DFT results

At the r2SCAN level, interphase-boundary diffusion of C along coincidence-matched Ru(0001)/Ti-terminated TiN(111) (16:13 heterointerface supercell, azimuthal angle 13.9°, misfit strain of 0.3% and 0.3% accommodated in TiN) (remark: this method missed its lab check; an idealized interface) shows an energy of the substitutional C above the most stable state of C there of 1.71 eV and an energy of the interstitial C above the most stable state of C there of 0.00 eV. According to RPBE, C diffusion along the Σ19 (331)[1-10] symmetric tilt grain boundary in fcc Cu (remark: the same calculation in r2SCAN missed its lab check) has an energy of the substitutional C above the most stable state of C there of 1.00 eV and an energy of the interstitial C above the most stable state of C there of 0.00 eV.